DFT results

12R-Ba4CeMn3O12 by DFT-r2SCAN -> theoretical density 6.22 g cm⁻³, signed distance to the hull of all other phases (positive above) -9 meV atom⁻¹, cohesive energy 5.64 eV atom⁻¹
Cl5RbTl4 in Pmn21, orthorhombic by PET-MAD, harmonic, on a structure that the potential relaxed and DFT didn't -> wavenumber of the lowest-lying q = 0 optical phonon computed with an ML potential (negative for an unstable mode) -11 cm⁻¹, ω_max(Γ) (MLIP, no LO-TO splitting) 174 cm⁻¹, phonon ω_min over cell-doubling q (ML potential, < 0 if imaginary) -11 cm⁻¹, most negative phonon frequency (MLIP, 0 if no imaginary modes) -11 cm⁻¹, phonon ω_max (MLIP) 178 cm⁻¹